DFT results

fluorinated monoclinic HfO2(001), with 7.6 bridging F per nm², surface Hf atom (bonded to 4 O and 2 F, and to O of the adsorbate; 1.1 Å below the adsorbate-free surface's top heavy atom; one of 2 alike) beside intact adsorbed Mo(CO)6, coverage 0.95 per nm² by r2SCAN on r2SCAN+rVV10 geometries (remark: one of several forms of this termination; the surface is metastable, as it has a lower form) → Bader charge on Hf in the ground state 2.65 e, atoms-in-molecules (AIM) charge on Hf with the core vacancy present and its charge counted 2.82 e